Formula, Case, Theory, Remark, Principal ³³S hyperfine value (smallest in size) [MHz], Principal ³³S hyperfine value (middle in size) [MHz], Principal ³³S hyperfine value (largest in size) [MHz]
4H-SiC, "B-S pair (BC–SC), 4H polytype, charge 0, spin 1/2, on the hexagonal site of C and the quasi-cubic site of C, about C1 symmetry, nucleus: S with 4 Si at 2.16 to 2.28 Å, part of the defect, 2.28 Å from the atom with the most spin", hybrid DFT (HSE06), probably depends on the cell's size; the isotropic part lacks core polarization, 49.5, 50.6, 55.0